{"compound": "hydroxylated α-cristobalite SiO₂(101) (single silanols, 4.9 OH/nm²)", "system": "reaction O-AlMe2* + glycol → O-AlMe(OCH2CH2OH)* + CH4 (co-reactant's ligand exchange; following O-H* + AlMe3 → O-AlMe2* + CH4; the grafted Al is bonded to one O and one OH of the surface), periodic cell with a 1.63 nm² cross section", "method": "transition-state theory on HSE06-D3(BJ)//r2SCAN+rVV10", "remark": "r2SCAN+rVV10 missed its lab check on barriers", "common logarithm of the rate coefficient in s⁻¹ for reaction from the adsorbed state at T = 100 °C": 2.0, "common logarithm of the rate coefficient in s⁻¹ for reaction from the adsorbed state at T = 200 °C": 4.1, "common logarithm of the rate coefficient in s⁻¹ for reaction from the adsorbed state at T = 300 °C": 5.4, "common logarithm of the rate coefficient in s⁻¹ for reaction from the adsorbed state at T = 400 °C": 6.3}
{"compound": "Si(100)-(2×1) with a monolayer of hydrogen (one H on every dimerized Si)", "system": "reaction Si-H* + AlEt3 → Si-Et* + AlHEt2 (ligand's swap with surface hydrogen), periodic cell with a 1.18 nm² cross section", "method": "transition-state theory on rev-vdW-DF2//r2SCAN+rVV10", "remark": "not checked against measurements", "common logarithm of the rate coefficient in s⁻¹ for reaction from the adsorbed state at T = 100 °C": -0.7, "common logarithm of the rate coefficient in s⁻¹ for reaction from the adsorbed state at T = 200 °C": 1.8, "common logarithm of the rate coefficient in s⁻¹ for reaction from the adsorbed state at T = 300 °C": 3.5, "common logarithm of the rate coefficient in s⁻¹ for reaction from the adsorbed state at T = 400 °C": 4.6}